DFT results

single interstitial Mo atom in a-GeSe2, charge q = 0, average of all cells
functional: DFT-r2SCAN
remark: a learned potential made the glass; an electronic state is unsure; a saddle is unconfirmed
QTAIM charge of Mo at the transition state of migration: 1.20 e
net spin moment at the migration saddle point: 0.7 Bohr magnetons
minimum Mo–neighbour separation at the saddle point of the migration path: 2.36 Å
strain energy of the glass at the transition state of migration: 6.06 eV

the aqueous cleavage of the Si-Cl bond of Si(SiH3)3-Cl (a cluster model of silicon after a halogen's etch) by water (helped by HF), 3 further explicit waters, etchant at 1 mol/L, associative path
functional: ωB97M-V/SMD//B3LYP-D4
remark: this method missed its lab check; the change with temperature is unreliable; the vibrations don't confirm a saddle
Δ‡G at 80 °C (greatest increase from the reactants or any preceding local minimum): 44.5 kJ mol⁻¹
log10(k_Eyring/s⁻¹) per bond at 80 °C with 1 mol/L etchant: 6.3

Ru(0001)-(1×1)-H with H in fcc sites, reaction SiMe3(NMe2) → C5H14NSi* + H* (by C-H scission; SiMe3(NMe2) = (dimethylamino)trimethylsilane), 10 Pa gas pressure, 1.01 nm² cell
functional: transition-state theory on r2SCAN+rVV10
remark: this method missed its lab check on sticking probabilities; a structure isn't fully relaxed; another reaction may be faster; the saddle may be that of another motion
Arrhenius activation energy E_a with the adsorbed state as initial state, T = 250 °C: 1.30 eV
log10 of the attempt frequency for reaction from the adsorbed state in s⁻¹ at 250 °C: 12.1
log10 of the rate constant from the adsorbed state in s⁻¹ at 250 °C: -0.4
log10 of the rate constant of the reverse reaction in s⁻¹ at 250 °C: 10.0
log10 of the reactive sticking coefficient at 250 °C: -11.4

bare TiN(100) versus amorphous Si3N4 with 4.3 NH2 and 4.3 NH per nm², initial uptake of tricarbonyl(2,3-dimethylbutadiene)ruthenium after the inhibitor butanethiol (100 Pa; a layer with a one-molecule gap in each cell wherever it stays), precursor at 10 Pa
functional: transition-state theory on optB88-vdW//r2SCAN+rVV10 (no better than guessing on published processes)
remark: r2SCAN+rVV10 missed its lab check on sticking probabilities; first steps on ideal surfaces, not a film's selectivity; one patch of a glass that a learned potential made; the limits are for a further step that takes 1 s or no time; the slab has a lower form; this approach missed its lab check on selectivity; uptake on TiN(100) is rough
lower limit of lg(r_TiN(100)/r_Si3N4) at 150 °C: -19.0
lower limit of lg(r_TiN(100)/r_Si3N4) at 250 °C: -16.0
upper bound of the log10 uptake-rate ratio of TiN(100) to Si3N4 at 150 °C: -17.9
upper bound of the log10 uptake-rate ratio of TiN(100) to Si3N4 at 250 °C: -15.0

bare monoclinic HfO2(-111), surface Hf atom (bonded to 6 O, and to F of the adsorbate; 0.8 Å below the adsorbate-free surface's top heavy atom) beside reacted ClF3 (split into ClF (on O) and 2 × F (on Hf)), coverage 0.76 per nm²
functional: PBEsol ΔSCF on r2SCAN+rVV10 geometries
remark: its lab check passed, but had no case like this; its calibration, in a metal, may not carry over; other products may be lower; less sure for a transition metal in a compound
Hf 4f7/2 BE (vs. E_vac of the adsorbate-free surface, one-point calibration to experiment): 21.19 eV

the gas-phase reaction CH3CH(CH3)NCHCHNH → CH3CHNCHCHNH + CH3
functional: a collision-limit estimate on ωB97M(2)//PBE0-D3(BJ) with Lindemann falloff
remark: not checked against measurements
log k upper limit (base 10, k in s⁻¹) at 300 °C and 100 Pa N2: -9.0

clean Si0.5Ge0.5(001)-2×1, band of the Ge-H stretch of GeH3 bonded to Si (one mode per cell) at the reacting site after the step GeH4(g) → GeH3* + H* (at the two atoms of one dimer (bare Si and bare Si)), 2.5 nm² cell
functional: rev-vdW-DF2
remark: not checked against measurements; the product may have lower forms
integrated IR absorption intensity per cell, polarised along the surface normal: 25 km/mol

reaction Mo((CH3)3CN)2Cl2* → Mo(CH3C(CH2)(CH3)N)((CH3)3CN)Cl2* + H* on Mo(110) precovered with 6.8 N per nm², lateral cell area: 1.75 nm²
functional: RPBE//rev-vdW-DF2
remark: the surface itself rearranges; the layer rearranges into a higher form than its reference, and a lower one may exist; it may split as it lands; the reactant is unbound in this method, so this means little
activation energy from the adsorbed reactant: 1.10 eV

OH* + * → H* + O* on Ni(111), with * a surface site
functional: harmonic transition-state theory on optB88-vdW//rev-vdW-DF2
remark: the same calculation in rev-vdW-DF2 missed its lab check on barriers
log10 of the forward rate coefficient in s⁻¹ at 200 °C: 3.4
log10 of the forward rate coefficient in s⁻¹ at 300 °C: 5.1
log10 of the forward rate coefficient in s⁻¹ at 400 °C: 6.3
log10 of the site-normalized backward rate constant in s⁻¹ at unit coverages, 300 °C: 3.1

MoOBr4(ads) on Si-terminated MoSi2(112), tetragonal phase
functional: RPBE//rev-vdW-DF2
remark: the same calculation in rev-vdW-DF2 missed its lab check; the surface itself rearranges; some starts fell apart, so it may be short-lived
binding energy to the surface (negative if bound): -1.87 eV
ΔE_f [Mo(s), HBr(g), H2O(g), H2(g) reference]: -2.82 eV

bond-scission step SiH2N(C(CH3)(NCH(CH3)2))(CH(CH3)2)(ad) → H(ad) + SiHN(C(CH3)(NCH(CH3)2))(CH(CH3)2)(ad) on the Si-terminated (111) facet of CoSi2
functional: rev-vdW-DF2
remark: this method missed its lab check
activation energy from the adsorbed reactant: 0.54 eV

isolated Cr atom on a suspended pristine 1H-WS2 monolayer, as adsorbed
functional: r2SCAN+rVV10
remark: this method missed its lab check
vertical distance from the sheet midplane: 3.21 Å